Computed values

At the DFT-r2SCAN level, Sr3Mg4Si4 (space group Immm) shows an interband imaginary permittivity ε″ at 0.5 eV of 0.79, an interband imaginary permittivity ε″ at 0.75 eV of 1.2, an interband imaginary permittivity ε″ at 1 eV of 2.1, an interband imaginary permittivity ε″ at 1.25 eV of 2.6, an interband imaginary permittivity ε″ at 1.5 eV of 5.3 and an interband imaginary permittivity ε″ at 2 eV of 18.

According to DFT-r2SCAN, Sn₃GaPt₄La₂ (space group P4̄m2) has an interband imaginary permittivity ε″ at 0.5 eV of 72, an interband imaginary permittivity ε″ at 0.75 eV of 42, an interband imaginary permittivity ε″ at 1 eV of 30, an interband imaginary permittivity ε″ at 1.25 eV of 19, an interband imaginary permittivity ε″ at 1.5 eV of 15 and an interband imaginary permittivity ε″ at 2 eV of 12.

According to DFT-r2SCAN, Pd₅SrTe₂ (space group Immm) has an interband imaginary permittivity ε″ at 0.5 eV of 69, an interband imaginary permittivity ε″ at 0.75 eV of 37, an interband imaginary permittivity ε″ at 1 eV of 21, an interband imaginary permittivity ε″ at 1.25 eV of 14, an interband imaginary permittivity ε″ at 1.5 eV of 12 and an interband imaginary permittivity ε″ at 2 eV of 10.

At the DFT-r2SCAN level, Al₄ZnY (space group Cmcm) shows an interband imaginary permittivity ε″ at 0.5 eV of 102, an interband imaginary permittivity ε″ at 0.75 eV of 82, an interband imaginary permittivity ε″ at 1 eV of 72, an interband imaginary permittivity ε″ at 1.25 eV of 54, an interband imaginary permittivity ε″ at 1.5 eV of 39 and an interband imaginary permittivity ε″ at 2 eV of 29.

At the DFT-r2SCAN level, Mg5Pd2 (space group P63/mmc) shows an interband imaginary permittivity ε″ at 0.5 eV of 115, an interband imaginary permittivity ε″ at 0.75 eV of 58, an interband imaginary permittivity ε″ at 1 eV of 35, an interband imaginary permittivity ε″ at 1.25 eV of 22, an interband imaginary permittivity ε″ at 1.5 eV of 18 and an interband imaginary permittivity ε″ at 2 eV of 12.

At the DFT-r2SCAN level, BiCoHf₃ (space group P2₁/m) shows an interband imaginary permittivity ε″ at 3 eV of 15 and an interband imaginary permittivity ε″ at 5 eV of 11.

According to DFT-r2SCAN, Zr4Ru5Sn (space group P4/mmm) has an interband imaginary permittivity ε″ at 0.5 eV of 31, an interband imaginary permittivity ε″ at 0.75 eV of 43, an interband imaginary permittivity ε″ at 1 eV of 31, an interband imaginary permittivity ε″ at 1.25 eV of 27, an interband imaginary permittivity ε″ at 1.5 eV of 27 and an interband imaginary permittivity ε″ at 2 eV of 20.

According to DFT-r2SCAN, Rh6In2C (space group Fm-3m) has an interband imaginary permittivity ε″ at 0.5 eV of 74, an interband imaginary permittivity ε″ at 0.75 eV of 54, an interband imaginary permittivity ε″ at 1 eV of 32, an interband imaginary permittivity ε″ at 1.25 eV of 29, an interband imaginary permittivity ε″ at 1.5 eV of 36 and an interband imaginary permittivity ε″ at 2 eV of 28.